Calculated properties

IrSeF (space group P3m1) (on the lattice of IrSF) was studied in HSE06+D3, where its C33 equals 62.10 GPa, its C44 equals 21.61 GPa and its polycrystalline Poisson's ratio ν (Hill average) equals 0.312.

Na₂LiMnH₆ (space group P3̄m1) was studied in MS-B86bl, where its net magnetization equals 0.20 μB per atom.

Zr₃SiO₈ (space group I4̄2m) was studied in r²SCAN, where its hole conductivity effective mass (directional harmonic mean) equals 2.153 m₀.

thortveitite-type zinc pyrovanadate (+5.4% shear strain between [010] and [100]) was studied in DD-RSH-CAM, where its calculated Eg (direct) equals 5.571 eV.

Cs₂PbHgCl₆ (space group Fm3̄m) was studied in r²SCAN, where its formation enthalpy equals -1.58 eV per atom.

Within LAK, TiIrGe (space group Pnma) (remark: doubtful: it includes the strain energy of another functional's geometry) is found to have a formation enthalpy of -0.77 eV per atom.

Within GGA-PBEsol, Fe₄Co₃PdB₄ (space group Amm2) (+5.4% shear strain between [100] and [010]) is found to have a net magnetization of 0.82 μB per atom.

NbTiMoTe6 (space group P3m1) was studied in r²SCAN+rVV10, where its average DOS within approximately ±0.2 eV of the Fermi level equals 0.475 states/eV per atom.

HoGa2 (space group Fd-3m) was studied in MACE-MPA-0 (machine-learned potential), where its lowest optical phonon frequency at Γ (imaginary shown as negative) equals 54.39 cm^-1.

Within HSE, ordered CdS₀.₂Se₀.₂Te₀.₆ (space group R3m) is found to have a mean atomic volume of 31.9 Å^3/atom.

Ir₃NiSi₂ (space group Ibam) was studied in r²SCAN-L (remark: doubtful: it includes the strain energy of another functional's geometry), where its ΔE relative to the P4̄m2 configuration equals 12.79 meV/atom.

InGa₄N₃Sb₂ (space group Imm2) was studied in r²SCAN, where its theoretical density equals 5.985 g/cc, its ⟨dNN⟩ equals 2.148 Å, its a-axis lattice constant equals 3.200 Å, its b-axis lattice constant equals 3.274 Å, its unit cell dimension c equals 35.98 Å and its ⟨d⟩ from the N site to its 4 NNs equals 2.013 Å.

ordered Sc₀.₂In₀.₆Al₀.₂N (space group Imm2) (+3% biaxial strain in the (001) plane, other dimensions held) was studied in r²SCAN, where its E_strain equals 24.48 meV/atom and its average in-plane stress (tensile positive) equals 8.733 GPa.

Within PBEsol+U, MgNiSn₂O₆ (space group R3) (spins ferromagnetic) is found to have a net magnetization of 0.20 μB per atom.

Within HSE, KTlCdSnS₄ (space group I222) is found to have a mean atomic volume of 26.4 Å^3/atom.

Within HSE12s, Pd₆BBi₂ (space group Fm3̄m) is found to have an average DOS within approximately ±0.2 eV of the Fermi level of 0.332 states/eV per atom.

Cs2ZnClI3 (space group Immm) was studied in PET-OMat-S (machine-learned potential), where its lowest optical phonon frequency at Γ (imaginary shown as negative) equals -131.6 cm^-1.

Within GGA-PBEsol, Sc₂Mg₃Ge (space group Pm) (remark: doubtful: it relaxed to a cell whose proportions differ from the given one's by over 8%) is found to have a mean atomic volume of 20.5 Å^3/atom.

ordered Ge₂.₅Si₁.₅C₃ (space group Cm) (+2% biaxial strain in the (001) plane, other dimensions held) was studied in r²SCAN (remark: doubtful: two programs disagree under PBEsol), where its E_strain equals 11.17 meV/atom.

Within GW (G0W0@PBEsol), Cs₂AuAs (space group Cmcm) (on the lattice of Cs2AuSb) is found to have a calculated bandgap energy of 1.29 eV.

CaNi₂AlSi (space group I4̄m2) was studied in BEEF-vdW, where its mean atomic volume equals 16.2 Å^3/atom.

boron monophosphide (space group P6₃/mmc) (-0.75% biaxial strain in the (0001) plane) was studied in r²SCAN, where its hole conductivity effective mass (directional harmonic mean) equals 0.350 m₀.

Mg₂Cu (space group P3̄m1) was studied in rSCAN, where its calculated bandgap energy equals 0.00 eV. Experimentally, Mg2Cu (Fddd) has a band gap of 0 eV (metallic, no gap).

Within PBEsol+D3, vacancy-ordered double perovskite Rb2SeBr6 (space group Fm-3m) (at 8 GPa) (remark: doubtful) is found to have a hole conductivity effective mass (directional harmonic mean) of 0.721 m₀.